According to r2SCAN, Zr2LaCsO6 [No. 38] (-2% uniaxial strain along [010]) has a mean atomic volume of 14.5 Å³/atom.